Calculated properties

We ran PBEsol+U on GdCr2Ge2 in I4/mmm and found that its volume is 17 Å³/atom.
When Co2PtNi3 in P3m1, trigonal (-3.6% biaxial strain in the (0001) plane) is calculated with WC, the volume is 11 Å³/atom.
When beryllium diphosphide in P21/c, monoclinic (+1% biaxial strain in the (010) plane) is calculated with PBEsol, the volume is 16 Å³/atom.
When MnHgF2 in C2/m, monoclinic (+3% biaxial strain in the (001) plane) is calculated with PBEsol, the volume is 19 Å³/atom.
We ran rVV10 on ordered HfTe1.25S0.75 in Cm, monoclinic and found that its volume is 29 Å³/atom.
When Bi2S2Te in I4/mmm is calculated with SCAN+rVV10, the volume is 27 Å³/atom.
When Ga4N2PAs in Cm, monoclinic is calculated with r2SCAN, the volume is 16 Å³/atom.
We ran vdW-DF2 on Cu4LiAl in C2/m (+2% uniaxial strain along [001]) and found that its volume is 14 Å³/atom.